DFT results

| compound | symmetry | case | functional | result |
|---|---|---|---|---|
| Pb2Si | Imm2 | +1.5% uniaxial strain along [100], other dimensions held | LDA | DOS near EF (about ±0.2 eV) 0.212 states/eV per atom; E(ε) − E(0) 1.401 meV per atom; applied uniaxial stress (σ > 0 for tension) 0.931 GPa |
| TaMoCSn | Pmm2 | - | PBEsol | cell volume per atom 17.6 A^3/atom |
| CrTiHfN3 | P3m1 | - | PBE | magnetic moment 0.33 μ_B/atom |
| GaInAsBi | R3m | on the lattice of GaInAsSb | PW91 | computed band-gap energy 0.00 eV |